DFT results

Task: estimate the PBEsol result for a (100) slab of GeS₃Sc₄ (thickness ~8 Å, In replacing the outermost Sc atoms).
Answer: density of states within about 0.2 eV of the Fermi energy 0.303 states/eV per atom

Task: estimate the MGGAC result for a (100) slab of Ga₃Ta₅ (slab thickness of about 10 Å).
Answer: density of states within about 0.2 eV of the Fermi energy 0.695 states/eV per atom

Q: What does MS0 give for a (010)-oriented Au₄Pd₃ surface in #71 (d_slab = 7.9 Å)?
A: The density of states within about 0.2 eV of the Fermi energy is 0.752 states/eV per atom.

Task: estimate the PBEsol result for GaPd₂SnSr in #129.
Answer: density of states within about 0.2 eV of the Fermi energy 0.568 states/eV per atom

Task: estimate the BLYP result for AgMg₂Y₃ in #123.
Answer: density of states within about 0.2 eV of the Fermi energy 1.042 states/eV per atom

Q: What does HSE06 give for the (110) surface of WPd3Cu2 in P4/mmm (3.9 Å film)?
A: The density of states within about 0.2 eV of the Fermi energy is 0.467 states/eV per atom.

Task: estimate the LDA result for As₂Np in #129.
Answer: density of states within about 0.2 eV of the Fermi energy 2.483 states/eV per atom, degree of spin polarisation around EF 85.37 % and highest spin moment of any atom 2.919 Bohr magnetons
In experiments on it, the ordered moment is 1.45 μB (ZrSiS type, for Np).

Task: estimate the LDA result for a (100)-oriented AlPt₂Sc₃ surface in #71 (d_slab = 7.1 Å).
Answer: density of states within about 0.2 eV of the Fermi energy 0.744 states/eV per atom

Q: What does optPBE-vdW give for a (110)-oriented Au₄Cu₅Ni surface in #123 (d_slab = 8.2 Å) (remark: doubtful)?
A: The density of states within about 0.2 eV of the Fermi energy is 0.408 states/eV per atom.

Q: What does HSE06 give for the (100) surface of TiNiSi2 in P4/nmm (10.7 Å film)?
A: The density of states within about 0.2 eV of the Fermi energy is 0.432 states/eV per atom.

Task: estimate the TM result for a (001) slab of HfSiTa (approximately 7 Å thick, indexed in the ordered unit cell, with Ti on the outermost Hf sites).
Answer: density of states within about 0.2 eV of the Fermi energy 0.722 states/eV per atom

Task: estimate the HISS result for Au in Im-3m.
Answer: density of states within about 0.2 eV of the Fermi energy 0.227 states/eV per atom and Fermi-surface average of vF 17.28 10⁵ m/s

Q: What does HSE06 give for a (110) slab of Hf₂InZn (thickness ~8 Å, Ga replacing the outermost In atoms)?
A: The density of states within about 0.2 eV of the Fermi energy is 0.717 states/eV per atom.

Task: estimate the HSE06 result for a (110)-oriented Mg₄ScZn₅ surface in #123 (d_slab = 4.6 Å) (remark: doubtful: the cells may differ in a second way, such as a distortion that only some of them made, so their differences needn't come from the stated change).
Answer: density of states within about 0.2 eV of the Fermi energy 0.305 states/eV per atom

Task: estimate the r2SCAN+D3(BJ) result for a (100)-oriented AlIn₂Zr surface in #139 (d_slab = 8.2 Å) (remark: doubtful).
Answer: density of states within about 0.2 eV of the Fermi energy 0.679 states/eV per atom

Q: What does r²SCAN give for BaFeN₃ in #12?
A: The density of states within about 0.2 eV of the Fermi energy is 0.356 states/eV per atom, the degree of spin polarisation around EF is 11.58 % and the highest spin moment of any atom is 1.458 Bohr magnetons.

Q: What does r²SCAN give for a (101̄1)-oriented O₂Zr₃ surface in #167 (d_slab = 13.8 Å)?
A: The density of states within about 0.2 eV of the Fermi energy is 0.442 states/eV per atom.

Task: estimate the HSE06 result for a (001) slab of Ag₈Au₂Zn (approximately 12 Å thick, indexed in the ordered unit cell, with Mg on the outermost Ag sites).
Answer: density of states within about 0.2 eV of the Fermi energy 0.262 states/eV per atom

Q: What does HSE06 give for a (110)-oriented Ag₄CuLa₅ surface in #123 (d_slab = 5.2 Å)?
A: The density of states within about 0.2 eV of the Fermi energy is 1.104 states/eV per atom.

Task: estimate the HSE06 result for the (100) surface of BaPt2GeBi in P21/m (9.5 Å film).
Answer: density of states within about 0.2 eV of the Fermi energy 0.395 states/eV per atom

Q: What does r2SCAN+SOC give for a (010)-oriented In₃IrRh₂ surface in #65 (d_slab = 13.1 Å)?
A: The density of states within about 0.2 eV of the Fermi energy is 0.496 states/eV per atom.

Task: estimate the r²SCAN result for a (112̄0)-oriented ordered Zr₂CTe₀.₅Se₀.₅ surface in #187 (d_slab = 3.5 Å).
Answer: density of states within about 0.2 eV of the Fermi energy 0.667 states/eV per atom

Task: estimate the vdW-DF-cx result for a (100)-oriented CuGe₂Hf surface in #129 (d_slab = 7.5 Å).
Answer: density of states within about 0.2 eV of the Fermi energy 0.611 states/eV per atom

Q: What does optB88-vdW give for a (112̄0)-oriented AsN₂PV₄ surface in #187 (d_slab = 6.0 Å)?
A: The density of states within about 0.2 eV of the Fermi energy is 0.906 states/eV per atom.